Simulation summary

With r2SCAN+rVV10, we obtain for an isolated Cu atom adsorbed on Ru(0001) covered by two pseudomorphic Al overlayers (remark: not checked against measurements; the adatom is metastable, as it's lower once it enters or rearranges the surface; the added element's arrangement is assumed) a surface migration energy by the hopping mechanism, easiest direction of 0.018 eV and an activation barrier for atomic exchange between the adatom and the surface layer of 0.000 eV.

With GGA-PBEsol, we obtain for a lone Cu adatom on an Zn-doped Cu(100) surface (1/4 of top-layer sites substituted) (remark: not checked against measurements; the added element's arrangement is assumed) a surface migration energy by the hopping mechanism, easiest direction of 0.615 eV and an activation barrier for atomic exchange between the adatom and the surface layer of 0.734 eV.

Calculations on a lone cobalt adatom on a pseudomorphic Ta monolayer film on Mo(110) with r2SCAN+rVV10 (remark: not checked against measurements; functionals disagree on its spin; the added element's arrangement is assumed) yield a surface migration energy by the hopping mechanism, easiest direction of 0.412 eV.

Calculations on a single Mo adatom on Co(0001) with 0.25 ML Mn substituted into the top layer with RPBE (remark: not checked against measurements; the added element's arrangement is assumed) yield a surface migration energy by the hopping mechanism, easiest direction of 0.546 eV.

Calculations on a single W atom adsorbed on a pseudomorphic Ag single layer on W(110) with r2SCAN+rVV10 (remark: not checked against measurements; the clean slab's structure differs between functionals; the added element's arrangement is assumed) yield a surface migration energy by the hopping mechanism, easiest direction of 0.296 eV and an activation barrier for atomic exchange between the adatom and the surface layer of 0.701 eV.

Calculations on a single Cu adatom on one layer of pseudomorphic Ru on Ir(111) with RPBE (remark: not checked against measurements; the added element's arrangement is assumed) yield a surface migration energy by the hopping mechanism, easiest direction of 0.110 eV.

With r2SCAN+rVV10, we obtain for a single Ta adatom on the Pt(111) surface (remark: this method missed its lab check on barriers; the program warned about an electronic state) a surface migration energy by the hopping mechanism, easiest direction of 0.246 eV.

With RPBE, we obtain for a single Pd adatom on the Ni(111) surface (remark: the same calculation in r2SCAN+rVV10 missed its lab check on barriers) a surface migration energy by the hopping mechanism, easiest direction of 0.070 eV.